First-principles data

Crystal & Symmetry & Theory & Volume per atom [Å³/atom] \\
\hline
monoclinic Na$_{6}$Tb$_{8}$O$_{18}$ & P2$_{1}$/c & r2SCAN0 & 13.7 \\